{"compound": "K2AuBr4", "space_group": "P4/mmm, #123", "system": "neutral Br-site vacancy, 28-atom supercell, elemental reference states", "method": "vdW-DF3-opt2", "remark": "doubtful: it includes the strain energy of another functional's geometry", "formation enthalpy [eV]": 1.4}
{"compound": "AgCu2", "space_group": "I4/mmm", "system": "neutral Ag-on-Cu antisite, 27-atom cell, Cu-rich", "method": "LDA", "remark": "doubtful: it includes the strain energy of another functional's geometry", "formation enthalpy [eV]": -0.5}
{"compound": "Y3AlO", "space_group": "Pm-3m, #221", "system": "neutral antisite Al on the Y sublattice, 40-atom supercell, elemental reference states", "method": "LDA", "remark": "doubtful: it includes the strain energy of another functional's geometry", "formation enthalpy [eV]": 2.1}
{"compound": "In5GaP4As2", "space_group": "P3m1, #156", "system": "neutral antisite As on the P sublattice (site 1 of 4), 36-atom supercell, elemental reference states", "method": "PBEsol", "formation enthalpy [eV]": 0.1}
{"compound": "Li2ScMnS4", "space_group": "P2/m", "system": "neutral Li-on-Mn antisite, 32-atom cell, from the pure elements", "method": "HSE06", "remark": "doubtful: it includes the strain energy of another functional's geometry", "formation enthalpy [eV]": 0.6}
{"compound": "CdZn5SSe5", "space_group": "Cm, #8", "system": "neutral antisite S on the Se sublattice (site 5 of 5), 36-atom supercell, elemental reference states", "method": "PBEsol", "formation enthalpy [eV]": -0.2}
{"compound": "Sc3Si5", "space_group": "P31m", "system": "neutral Si interstitial, 24-atom cell, Sc-rich", "method": "TM", "remark": "doubtful: it includes the strain energy of another functional's geometry", "formation enthalpy [eV]": 2.6}
{"compound": "ScPt5P", "space_group": "P4/mmm", "system": "neutral P vacancy, 28-atom cell, from the pure elements", "method": "LDA", "remark": "doubtful: it includes the strain energy of another functional's geometry", "formation enthalpy [eV]": 3.6}
{"compound": "SrCaNI", "space_group": "R3m, #160", "system": "neutral antisite Sr on the Ca sublattice, 28-atom supercell, elemental reference states", "method": "HSE06", "remark": "doubtful: it includes the strain energy of another functional's geometry", "formation enthalpy [eV]": 0.2}
{"compound": "Ca2Cu3ZnGe4", "space_group": "P-4m2", "system": "neutral Ca-on-Cu antisite (4-fold site), 30-atom cell, from the pure elements", "method": "PBEsol", "formation enthalpy [eV]": 0.9}
{"compound": "Ga2TeS", "system": "neutral Ga-on-S antisite in a sheet, 48-atom cell, from the pure elements", "method": "LDA", "remark": "doubtful: it includes the strain energy of another functional's geometry", "formation enthalpy [eV]": 2.5}
{"compound": "Pt7Ag5", "space_group": "Pmm2, #25", "system": "neutral Pt-site vacancy (site 2 of 5), Pt-rich case, periodic cell with 36 atoms", "method": "r²SCAN", "formation enthalpy [eV]": 0.9}
{"compound": "ordered TiW0.5Mo0.5S4", "space_group": "Pmm2, #25", "system": "neutral antisite Mo on the Ti sublattice (site 1 of 2), 24-atom supercell, elemental reference states", "method": "r²SCAN-L", "remark": "doubtful: it includes the strain energy of another functional's geometry", "formation enthalpy [eV]": 0.7}
{"compound": "Pb7SnSe8", "space_group": "P-1, #2", "system": "neutral Pb-site vacancy (site 3 of 4), 32-atom supercell, elemental reference states", "method": "optB88-vdW", "remark": "doubtful: it includes the strain energy of another functional's geometry", "formation enthalpy [eV]": 1.9}
{"compound": "RbHg2InTe4", "space_group": "I222, #23", "system": "neutral Rb self-interstitial, 32-atom supercell, elemental reference states", "method": "MACE-MPA-0 (machine-learned potential)", "remark": "doubtful", "formation enthalpy [eV]": -1.5}
{"compound": "CoTi2Si2", "space_group": "P4/mbm, #127", "system": "neutral Si-site vacancy, 30-atom supercell, elemental reference states", "method": "MACE-MPA-0 (machine-learned potential)", "formation enthalpy [eV]": 3.0}